Mg-Cu-Be compound Mg₂Cu₃Be (P6₃/mmc, No. 194), (202̄3) slab | DFT-PBEsol | E_surf 1.6 J m-2
strontium dinitrate(110) surface (Pa3̄, No. 205) | DFT-r2SCAN | E_surf 0.3 J m-2
CaPbCu₆Al₈O₂₄(210) surface (Pm3̄, No. 200) | DFT-r2SCAN (remark: may be polar) | E_surf 1.5 J m-2
Ta₄CN₃(202̄1) surface (P6̄m2, No. 187) | DFT-r2SCAN | E_surf 3.0 J m-2
thorium ruthenium phosphide (ThRu₂P₂) (P3₂21, No. 154), (101̄1) slab | DFT-r2SCAN | E_surf 1.5 J m-2
Hf-Ti-Al compound Hf₂TiAl (I4/mmm, No. 139), (001) slab | DFT-r2SCAN | E_surf 1.9 J m-2
nickel zinc arsenide (NiZnAs) (F4̄3m, No. 216), (311) slab, spin polarisation off | DFT-r2SCAN | E_surf 1.1 J m-2
Al₂TeSe₂(010) surface (Cc, No. 9) | r²SCAN+rVV10 | E_surf 0.5 J m-2
lanthanum platinum germanide (La₂PtGe) (P2₁/m, No. 11), (100) slab | DFT-r2SCAN | E_surf 0.7 J m-2
Fe-Zn compound Fe₉Zn (R3̄m, No. 166), (0001) slab | DFT-r2SCAN | E_surf 2.2 J m-2
Rb2SiBr4 (P21/m), (100) surface | DFT-r2SCAN | E_surf 0.1 J m-2
TiNb3Re2B4 (Pmm2), (001) surface | DFT-r2SCAN | E_surf 3.1 J m-2
VO[BO₂F(OH)](010) surface (P2₁2₁2₁, No. 19) | r²SCAN+U+rVV10 | E_surf 0.5 J m-2
magnesium nickel nitride (MgNiN) (P4₂/mmc, No. 131), (102) slab | DFT-r2SCAN | E_surf 1.3 J m-2
Ta-Mn-Al compound TaMnAl (Cmcm, No. 63), (021) slab | DFT-r2SCAN | E_surf 2.5 J m-2
Zr4NbGe3 (I4/mcm), (112) surface | DFT-r2SCAN | E_surf 2.0 J m-2
Be₂GeSiP₄(312) surface (I4̄2m, No. 121) | r²SCAN+rVV10 | E_surf 1.5 J m-2
Ca-Pt-Zn compound CaPt₁₂Zn₃ (Im3̄m, No. 229), (211) slab | DFT-r2SCAN | E_surf 1.6 J m-2
TaMo₇Ge₄Si₁₂(112) surface (P4/mmm, No. 123) | DFT-r2SCAN | E_surf 2.2 J m-2
rubidium copper zirconium sulfide (RbCuZrS₃) (Pnma, No. 62), (210) slab | DFT-r2SCAN | E_surf 0.5 J m-2
Sr₂ZrSiO₆(210) surface (Fm3̄m, No. 225) | DFT-r2SCAN | E_surf 1.3 J m-2
TlAgMgHgS₄(001) surface (I4̄, No. 82) | DFT-r2SCAN (remark: may be polar) | E_surf 0.6 J m-2
calcium magnesium cadmium telluride (CaMgCdTe₃) (Cc, No. 9), (100) slab | r²SCAN+rVV10 | E_surf 0.4 J m-2
calcium copper nickel oxide (Ca₇Cu₈NiO₁₆) (Pmm2, No. 25), (011) slab | DFT-r2SCAN | E_surf 1.1 J m-2
zinc rhodate spinel(311) surface | DFT-r2SCAN | E_surf 1.9 J m-2
LiNi5Sn3 (Cmcm), (100) surface, no spin | DFT-r2SCAN | E_surf 1.0 J m-2
dizirconium trioxide(102) surface (P4₂/nmc, No. 137) | DFT-r2SCAN | E_surf 1.6 J m-2
scandium aluminum zirconium nitride (ScAlZr₂N₂) (P6₃/mmc, No. 194), (101̄0) slab | DFT-r2SCAN | E_surf 1.5 J m-2
Y4Al2O9 (P21/c), (20-1) surface | DFT-r2SCAN | E_surf 1.3 J m-2
Lu₃Mg₂GaHf₂O₁₂(001) surface (I4₁/acd, No. 142) | DFT-r2SCAN (remark: may be polar) | E_surf 1.6 J m-2
L12 ZrRh₃(110) surface | DFT-r2SCAN | E_surf 2.5 J m-2
Nd₆Mg₃GeSe₁₄(101̄1) surface (P3, No. 143) | DFT-r2SCAN (remark: may be polar) | E_surf 0.7 J m-2